Computed values

CsYIn2Br6 (R3), neutral In vacancy (site 2 of 2), 30-atom cell, from the pure elements
functional: MACE-MPA-0+D3(BJ) (machine-learned potential)
defect formation energy: 0.14 eV

Ba2Au3InGa4 intermetallic (#115), neutral V_Ba center, 30-atom cell, chemical potentials of the pure elements
functional: optPBE-vdW
remark: doubtful: it includes the strain energy of another functional's geometry
defect formation energy: 3.08 eV

Ti2PtSi2 (P4/mbm), neutral Ti vacancy, 30-atom cell, from the pure elements
functional: r2SCAN meta-GGA
defect formation energy: 2.32 eV

Ni4CuAl3 intermetallic (#123), neutral Ni_Cu center, 32-atom cell, chemical potentials of the pure elements
functional: r2SCAN meta-GGA
defect formation energy: 0.19 eV